First-principles data

According to r2SCAN, Ti on Hf's site next to interstitial Li in monoclinic HfO2 in P21/c (in its lowest form at each charge) (remark: the supercell may bias an open shell's anisotropy; not checked against measurements) has a slope of the formation energy with tensile biaxial strain in the (001) plane (charge -1, Fermi level at the valence band top) of -66 meV/% and a slope of the formation energy with tensile strain under uniaxial stress along [100] (charge -1, Fermi level at the valence band top) of -83 meV/%. According to HSE06, C on Al's site next to Mg on Al's site in α-Al2O3 in R-3c (in its lowest form at each charge) (remark: the supercell may bias an open shell's anisotropy; not checked against measurements) has a slope of the formation energy with tensile biaxial strain in the (001) plane (charge +1, Fermi level at the valence band top) of 26 meV/%, a slope of the formation energy with tensile strain under uniaxial stress along [100] (charge +1, Fermi level at the valence band top, minimum over orientations) of -11 meV/% and a slope of the formation energy with tensile strain under uniaxial stress along [100] (charge +1, Fermi level at the valence band top, maximum over orientations) of 29 meV/%.